Simulation summary

[r2SCAN meta-GGA] KPaVO5 [C2/c]: unsigned on-site spin magnetic moment (V, w/ SOC) = 0.68 μB, total ms (with SOC) = 0.99 μB per formula unit
[r2SCAN+rVV10] C16H22O2 [P-1]: elastic stiffness constant C44 = 9.1 GPa, elastic stiffness constant C55 = 6.5 GPa, elastic stiffness constant C66 = 5.1 GPa, elastic stiffness constant C14 = 1.8 GPa, elastic stiffness constant C15 = 1.4 GPa, elastic stiffness constant C16 = -2.2 GPa